SevenNet-l3i5+D3(BJ) (machine-learned potential) predicts that ordered Hf0.5Zr0.5S0.5Se1.5 in Pm has an average volume per atom of 24.0 Å3/atom.